First-principles data

Crystal	Space group	Case	Method	Remark	Result	measured
LiCd2GaSe4	I-42m	-	vdW-DF-C09	-	formation energy -0.7 eV/atom	-
Rh5Al3	Cmmm	+2% biaxial strain in the (010) plane, other dimensions held	r²SCAN	-	mean nearest-neighbour distance 2.595 angstrom; minimum first-shell distance around Rh 2.547 angstrom; longest Rh–X distance (X = first-shell neighbor) 3.250 angstrom	-
SnGe4Te5	Cm	-2% uniaxial strain along [100]	PBE0@PBE	-	calculated minimum direct energy gap 1.112 eV	-
AlOZr$_2$	No. 194	-	HISS	-	atomic volume 16 Å^3/atom	-
LiGaSnSe4	I-4	-	evGW0@PBEsol	-	calculated minimum direct energy gap 2.727 eV	-
Fe$_2$SiZn	No. 123	+1.5% uniaxial strain along [001]	PBEsol+SOC	-	average DOS within approximately ±0.2 eV of the Fermi level 0.911 states/eV per atom; maximum local spin moment 0.718 Bohr magnetons; largest absolute orbital contribution to an atom's magnetic moment 0.032 Bohr magnetons	-
Mn3FeHg2Al2	Fmmm	-	WC	-	magnetic moment per atom 1.4 μ_B/atom	-
Ru$_2$Si$_2$U	No. 139	-	PBEsol	not the ground state	average DOS within approximately ±0.4 eV of the Fermi level 1.417 states/eV per atom; maximum local spin moment 0.729 Bohr magnetons	ordered moment = 0.03 μB (CeCu2Si2 type, for U)
MoSSe$_5$Ti$_2$	No. 156	-	r²SCAN+rVV10	-	theoretical density 5.445 g/cm³; mean nearest-neighbour distance 2.518 angstrom; lattice parameter a 3.452 angstrom; lattice parameter c 18.28 angstrom; Mo-site bond length averaged over the 6 nearest neighbours 2.563 angstrom	-
CTe2	P42/mnm	at 1.5 GPa	r²SCAN+D3(BJ)	-	calculated band-gap energy 0.3 eV	-
AlCuTi$_2$	No. 47	+3% biaxial strain in the (001) plane, other dimensions held	EAM (force field)	doubtful: it relaxed to a cell whose proportions differ from the given one's by over 8%	strain energy per atom 17.95 meV/atom; mean in-plane stress (negative in compression) 5.199 GPa	-
HfTiZrS3Se3	R3	-	r²SCAN+D3(BJ)	-	atomic volume 23 Å^3/atom	-